{"compound": "hexagonal-diamond Ge", "space_group": "#194", "system": "+1.6% uniaxial deformation along [11-20]", "method": "DFT-PBE", "energy difference ΔE with respect to the unstrained lattice [meV atom⁻¹]": 1.886, "longitudinal stress in uniaxial tension (+) or compression (−) [GPa]": 1.655}
{"compound": "SrPbRu2O6", "space_group": "#121", "system": "+1% (110) biaxial strain", "method": "MACE-MPA-0 (machine-learned potential)", "energy difference ΔE with respect to the unstrained lattice [meV atom⁻¹]": 1.706, "half-trace of the in-plane stress tensor (compression negative) [GPa]": 2.136}
{"compound": "ordered Sr0.5Ca0.5CuO2", "space_group": "#139", "system": "-1% (001) biaxial strain", "method": "CHGNet 0.3.0 (machine-learned potential)", "energy difference ΔE with respect to the unstrained lattice [meV atom⁻¹]": 2.487, "half-trace of the in-plane stress tensor (compression negative) [GPa]": -3.089}
{"compound": "brookite (TiO2)", "system": "-1.6% (010) biaxial strain", "method": "Buckingham (force field)", "energy difference ΔE with respect to the unstrained lattice [meV atom⁻¹]": 3.445, "half-trace of the in-plane stress tensor (compression negative) [GPa]": -3.353}
{"compound": "CdZn3S4", "space_group": "P3m1", "system": "+0.75% biaxial strain in the (10-10) plane", "method": "DFT (LDA)", "energy difference ΔE with respect to the unstrained lattice [meV atom⁻¹]": 0.904, "half-trace of the in-plane stress tensor (compression negative) [GPa]": 0.949}
{"compound": "w-BN", "space_group": "#186", "system": "+2% (10-10) biaxial strain", "method": "DFT-PBEsol", "energy difference ΔE with respect to the unstrained lattice [meV atom⁻¹]": 14.23, "half-trace of the in-plane stress tensor (compression negative) [GPa]": 19.11}
{"compound": "PdAuAg6", "space_group": "#123", "system": "-1% uniaxial deformation along [001]", "method": "EAM (force field)", "energy difference ΔE with respect to the unstrained lattice [meV atom⁻¹]": 0.282, "longitudinal stress in uniaxial tension (+) or compression (−) [GPa]": -0.544}
{"compound": "cubic TaC", "system": "ε_biax = +2.25% in the (110) plane, all other strains zero", "method": "DFT-PBEsol", "remark": "doubtful", "energy difference ΔE with respect to the unstrained lattice [meV atom⁻¹]": 26.37}
{"compound": "15R-ZnS", "space_group": "#160", "system": "applied [1-100]–[0001] shear of +2.25%", "method": "Stillinger-Weber (force field)", "energy difference ΔE with respect to the unstrained lattice [meV atom⁻¹]": 0.654, "shear stress [GPa]": 0.480}
{"compound": "NiCoB2", "space_group": "#11", "system": "under uniaxial strain of -1.5% in the [100] direction, other dimensions fixed", "method": "PET-OMAD-S (machine-learned potential)", "energy difference ΔE with respect to the unstrained lattice [meV atom⁻¹]": 2.845, "longitudinal stress in uniaxial tension (+) or compression (−) [GPa]": -8.083}
{"compound": "ordered Ge0.5Si0.5O2", "space_group": "#65", "system": "+2.4% uniaxial deformation along [001]", "method": "PET-OMAD-S+D3(BJ) (machine-learned potential)", "energy difference ΔE with respect to the unstrained lattice [meV atom⁻¹]": 7.237, "longitudinal stress in uniaxial tension (+) or compression (−) [GPa]": 11.23}
{"compound": "RuNi", "space_group": "#123", "system": "applied [001]–[100] shear of +4.5%", "method": "PET-OMAD-S (machine-learned potential)", "energy difference ΔE with respect to the unstrained lattice [meV atom⁻¹]": 13.32, "shear stress [GPa]": 7.952}